With r2SCAN, we obtain for Ru<sub>5</sub>Sc<sub>6</sub>Si [#65] a 3d orbital population per Sc atom (occupied states) of 1.8, a centroid of the occupied Sc 3d PDOS (E<sub>F</sub> = 0) of -2.06 eV, a 4d orbital population per Ru atom (occupied states) of 7.5, a centroid of the occupied Ru 4d PDOS (E<sub>F</sub> = 0) of -1.94 eV, a 3p orbital population per Si atom (occupied states) of 3.1 and a centroid of the occupied Si 3p PDOS (E<sub>F</sub> = 0) of -3.09 eV.

With r2SCAN, we obtain for CaAu3Ge [I4mm] a 5d orbital population per Au atom (occupied states) of 9.7, a centroid of the occupied Au 5d PDOS (E<sub>F</sub> = 0) of -4.74 eV, a 4s orbital population per Ge atom (occupied states) of 1.6, a centroid of the occupied Ge 4s PDOS (E<sub>F</sub> = 0) of -9.09 eV, a 4p orbital population per Ge atom (occupied states) of 3.4 and a centroid of the occupied Ge 4p PDOS (E<sub>F</sub> = 0) of -3.71 eV.

With r2SCAN, we obtain for SnYZn [#194] a 4d orbital population per Y atom (occupied states) of 2.3, a centroid of the occupied Y 4d PDOS (E<sub>F</sub> = 0) of -2.50 eV, a 3d orbital population per Zn atom (occupied states) of 9.9, a centroid of the occupied Zn 3d PDOS (E<sub>F</sub> = 0) of -7.93 eV, a 5s orbital population per Sn atom (occupied states) of 1.4 and a centroid of the occupied Sn 5s PDOS (E<sub>F</sub> = 0) of -8.04 eV.

Calculations on CoNi<sub>2</sub>Te<sub>3</sub> [#11] with r2SCAN+rVV10 yield a 3d orbital population per Ni atom (occupied states) of 8.9, a centroid of the occupied Ni 3d PDOS (E<sub>F</sub> = 0) of -2.19 eV, a 3d orbital population per Co atom (occupied states) of 7.8, a centroid of the occupied Co 3d PDOS (E<sub>F</sub> = 0) of -2.26 eV, a 5s orbital population per Te atom (occupied states) of 1.9 and a centroid of the occupied Te 5s PDOS (E<sub>F</sub> = 0) of -11.84 eV.